Within HSE06 hybrid DFT, Zr5TiSn2 (space group I4/mmm, tetragonal) ([001], [110] shear strain component = +1.5%) is found to have a softest optical mode frequency at q = 0 (negative if unstable) of 21.36 cm-1.
CdPtNiPb (space group F-43m) was studied in DFT (PBEsol), where its softest optical mode frequency at q = 0 (negative if unstable) equals 71.78 cm-1.